{"formula": "Zr3RhGa5", "sg": "P-62m, No. 189", "case": "(10-10)-oriented surface, 22.9 Å film", "xc": "r2SCAN+SOC", "work function [eV]": 3.59}
{"formula": "Cs5AgBr4", "sg": "I4/mmm, No. 139", "xc": "PBEsol+D3", "CBM effective mass [m0]": 0.38}
{"formula": "In2S2Se", "case": "ultrathin sheet", "xc": "r²SCAN", "VBM depth below vacuum [eV]": 6.89}
{"formula": "MgCuSb", "sg": "P63mc, No. 186", "xc": "PBEsol", "incompressibility [GPa]": 73}
{"formula": "Hf4Cr2CN5", "sg": "P-3m1, No. 164", "case": "neutral hafnium vacancy (next to 3 C and 3 N), 48-atom cell", "xc": "r²SCAN", "mean radial shift ⟨Δr⟩ of the defect's first neighbours (negative if inward) [Å]": 0.086, "max. displacement of host atoms [Å]": 0.112}
{"formula": "LiNb3O8 (lithium triniobate)", "sg": "P1, No. 1", "case": "neutral niobium vacancy (site 3 of 3), 36-atom cell, from the pure elements", "xc": "r2SCAN+D3(BJ)", "remark": "doubtful: it includes the strain energy of another functional's geometry", "ΔEf [eV]": 13.56}
{"formula": "NbVO5", "sg": "P4/nmm", "case": "(100) surface, 6.8 Å film", "xc": "HSE06", "VBM depth below vacuum [eV]": 8.74}
{"formula": "Ti2PtNiCu2Al2", "sg": "P-4m2, No. 115", "case": "neutral aluminum on the nickel site, 32-atom cell, from the pure elements", "xc": "r²SCAN", "ΔEf [eV]": 1.23}